First-principles data

Formula, Case, Method, Result
the first transition state in the aqueous cleavage of the Si-N bond of Si(OH)3-NH2 (a cluster model of silicon nitride) by OH⁻ with N(CH3)4⁺, "3 further explicit waters, etchant at 1 mol/L, its parts already together, associative path; at this point: Si-O forms", B3LYP-D4/C-PCM, Si–N distance to the leaving group 1.726 Å; imaginary frequency magnitude 131 1/cm; silicon–oxygen separation along the forming bond 2.463 Å; attack angle relative to the bond to the leaving group 79 deg
first intermediate in the aqueous cleavage of the Si-N bond of Si(OSiH3)(NH2)2-NHSiH3 (a cluster model of silicon oxynitride) by HF, "3 further explicit waters, etchant at 1 mol/L, associative path; at this point: adduct", B3LYP-D4/C-PCM, Si–N distance to the leaving group 1.730 Å; Si–F distance to the incoming group 1.732 Å; angle between the newly bound group and the leaving group at the reaction center 91 deg
fifth intermediate in the aqueous cleavage of the Si-N bond of Si(NH2)(OH)2-NH2 (a cluster model of silicon nitride) by OH⁻, "3 further explicit waters, etchant at 1 mol/L, associative path; at this point: adduct", B3LYP-D4/C-PCM, Si–N distance to the leaving group 2.115 Å
first intermediate in the aqueous cleavage of the Si-N bond of SiCl(OH)2-NHSiH3 (a cluster model of nitride with leftover Cl) by water (helped by H3PO4), "3 further explicit waters, etchant at 1 mol/L, associative path; at this point: adduct", B3LYP-D4/C-PCM, Si–N distance to the leaving group 1.749 Å